Formula; Space group; System; Functional; Remark; Result
trigonal AlGa2Ni2(11-20); P-3m1; 6.0 Å thin film; DFT (LDA); doubtful: it includes the strain energy of another functional's geometry; surface energy 1.73 J/m2
tetragonal Mn2ErGe2(100); I4/mmm; 5.8 Å thin film; DFT-r2SCAN; doubtful: the cell isn't fully relaxed; "electronic density of states near the Fermi level (within about 0.2 eV) 1.091 states/eV per atom; spin polarization P close to the Fermi level -33.05 %; max. atomic spin moment ms 3.889 μ_B"